Calculated properties

1. W2MoS6 (Cm): PET-OMat-S+D3(BJ) (machine-learned potential) formation energy -0.97 eV per atom